DFT results

Pt/Ru(0001) (ε = −2%, T = 300 °C, p = 3000 Pa) was studied in PBE, where its lowest exchange energy with the second layer equals 0.44 eV, its barrier of O + H equals 0.64 eV, its barrier of OH + H equals 0.25 eV and its log10 of the cleaning time in seconds equals -5.80.